Simulation summary

Formula; Space group; Case; Functional; Remark; Result
wurtzite GaN; #186; H–P defect pair (H_{i}–P_{N}), charge -1, atom: Ga with 1 H at 1.63 Å, 3 N at 1.99 to 2.00 Å and 1 P at 2.25 Å, 1.6 Å from the defect; HSE06 ΔSCF on r2SCAN geometries; such values missed their lab check, which had only other elements; change in gallium 2p binding energy from its perfect-crystal value -1.09 eV
monoclinic Ga2O3; -; H–C defect pair (H_{i}–C_{O}), charge -1, on the O site with 3 Ga at 1.84 to 1.94 Å, atom: Ga with 1 C at 1.94 Å and 5 O at 1.97 to 2.19 Å, 1.9 Å from the defect; PBEsol ΔSCF on r2SCAN geometries; such values missed their lab check, which had only other elements; "Ga 2p BE shift referenced to the same crystallographic site in the pristine host -0.96 eV; Ga 2p binding energy minus its site-averaged value in the defect-free lattice -1.02 eV"
amorphous InGaZnO4 of low density (5.24 g/cm³); -; "Ga atom (neighbours O at 1.84, 1.84 and 1.84 Å; H at 1.65 Å; nearest metal Zn at 2.87 Å; 1.65 Å from the defect) at an O vacancy holding one H (charge -1; as H on metal; the missing O was bonded to 1 In, 1 Ga and 1 Zn; nearest metals Ga at 1.8 Å, Zn at 2.1 Å, In at 2.3 Å, Zn at 2.9 Å and Zn at 3.2 Å)"; HSE06 ΔSCF on r2SCAN geometries; "not checked against measurements; a learned potential made the glass; it may ionize in a larger cell; metals trap two of the electrons, and in HSE06 such forms are almost never as stable as charge +1; without the cell's charged background, about 0.2 eV higher per unit of positive charge"; Ga 2p XPS binding energy shift vs. the mean over Ga atoms in the defect-free film 0.12 eV